Q: What does DFT-PBEsol give for a (010)-cut slab of WIrRh (approximately 9 Å thick, indexed in the ordered unit cell, with Ru on the outermost Ir sites)?
A: The WF is 5.06 eV.

Q: What does DFT-r2SCAN give for orthorhombic yttrium orthoferrite (100) (No. 62) (film 8.3 angstroms in thickness) (remark: doubtful)?
A: The WF is 4.28 eV.

Q: What does DFT-PBEsol give for tetragonal ZrTiAg (110) (No. 107) (film 8.7 angstroms in thickness)?
A: The WF is 3.86 eV.

Task: estimate the DFT-r2SCAN result for tetragonal TiNi5Cu2 (100) (No. 139) (film 3.6 angstroms in thickness).
Answer: WF 4.72 eV

Q: What does DFT-HSE06 give for orthorhombic Pd5NiGeSi2 (010) (No. 38) (film 11.3 angstroms in thickness)?
A: The WF is 4.63 eV.

Task: estimate the DFT-HSE06 result for tetragonal HfNi2Cu (100) (No. 139) (film 7.5 angstroms in thickness).
Answer: WF 4.02 eV

Task: estimate the DFT-PBEsol result for a (001) slab of tetragonal MnSi2 (manganese disilicide) (No. 139) (film 14.6 angstroms in thickness).
Answer: WF 4.60 eV

Q: What does r2SCAN+rVV10 give for tetragonal La4Cu2O (100) (No. 139) (film 9.8 angstroms in thickness)?
A: The WF is 2.54 eV.

Q: What does DFT-HSE06 give for the (10-10) surface of Ca3NiIn3Ge2 (P-62m) (6.3 Å film)?
A: The WF is 3.57 eV.

Task: estimate the DFT-r2SCAN result for tetragonal MgNb2Ir3 (110) (No. 123) (film 8.2 angstroms in thickness).
Answer: WF 4.47 eV

Q: What does DFT (LDA) give for the (110) surface of BaYIn2 (P4/mmm) (8.3 Å film)?
A: The WF is 3.29 eV.

Task: estimate the DFT-PBEsol result for trigonal MgIn6Sn2 (11-20) (No. 164) (film 7.8 angstroms in thickness).
Answer: WF 3.98 eV

Q: What does DFT (LDA) give for tetragonal LaScRhSi2 (100) (No. 119) (film 6.2 angstroms in thickness)?
A: The WF is 3.83 eV.

Q: What does DFT-PBEsol give for tetragonal LaNiGe3 (100) (No. 107) (film 4.4 angstroms in thickness)?
A: The WF is 4.24 eV.

Task: estimate the DFT-HSE06 result for a (10-11)-cut slab of Ba4Au3 (≈9 Å thick, Ba → Sr substitution at the outermost Ba sites).
Answer: WF 2.68 eV

Task: estimate the DFT (LDA) result for cubic CrIrAl2 (110) (No. 225) (film 6.4 angstroms in thickness).
Answer: WF 4.82 eV